Computed values

Q: What does mBEEF give for HfTi5Ga4 (P4/m)?
A: The density of states within about 0.2 eV of the Fermi level is 1.053 states/eV per atom.

Task: estimate the LAK result for RuPtP (F-43m).
Answer: density of states within about 0.2 eV of the Fermi level 0.321 states/eV per atom and mean Fermi velocity 9.066 10⁵ m/s

Q: What does r2SCAN+SOC give for MgZnGe (P6_3/mmc) (remark: doubtful)?
A: The density of states within about 0.2 eV of the Fermi level is 0.108 states/eV per atom.

Q: What does WC give for AuAg (Pm-3m)?
A: The density of states within about 0.2 eV of the Fermi level is 0.268 states/eV per atom and the mean Fermi velocity is 13.75 10⁵ m/s.

Q: What does optPBE-vdW give for Zr4WMn5 (P4/mmm) (on the lattice of Ti4WMn5)?
A: The density of states within about 0.2 eV of the Fermi level is 0.802 states/eV per atom, the spin polarisation near the Fermi level is -12.38 % and the largest spin moment on one atom is 0.295 μB.

Q: What does DFT (PBEsol) give for Cu2ZnVS4 (I-42m) (remark: doubtful: it relaxed to a cell whose proportions differ from the given one's by over 8%)?
A: The density of states within about 0.2 eV of the Fermi level is 0.340 states/eV per atom, the spin polarisation near the Fermi level is 99.83 % and the largest spin moment on one atom is 0.924 μB.

Task: estimate the MS2 result for Mo2SnC (R3m).
Answer: density of states within about 0.2 eV of the Fermi level 0.708 states/eV per atom and mean Fermi velocity 3.979 10⁵ m/s

Q: What does DFT-LDA give for CuCo5 (C2/m)?
A: The density of states within about 0.2 eV of the Fermi level is 1.022 states/eV per atom, the spin polarisation near the Fermi level is -65.53 % and the largest spin moment on one atom is 1.562 μB.

Task: estimate the hybrid DFT (HSE06) result for TaRuCoAl (Pmmm).
Answer: density of states within about 0.2 eV of the Fermi level 0.303 states/eV per atom, spin polarisation near the Fermi level 80.36 % and largest spin moment on one atom 1.583 μB

Q: What does DFT (r2SCAN) give for YCr2Si2 (I4/mmm) (+2% biaxial strain in the (001) plane, other dimensions held)?
A: The density of states within about 0.2 eV of the Fermi level is 0.421 states/eV per atom and the largest spin moment on one atom is 2.701 μB.

Task: estimate the optB88-vdW result for Mn2P (dimanganese phosphide) (P6_3/mmc).
Answer: density of states within about 0.2 eV of the Fermi level 0.807 states/eV per atom

Task: estimate the HSE12s+SOC result for YNiPb (P6_3/mmc).
Answer: density of states within about 0.2 eV of the Fermi level 0.521 states/eV per atom